Calculated properties

Calculations on ScHfCuGa (F-43m) with r²SCAN yield a states at the Fermi level of 0.51 per eV per atom. Calculations on Ba₂RhIrIn₄ (Amm2, orthorhombic) with r²SCAN yield a states at the Fermi level of 0.45 per eV per atom.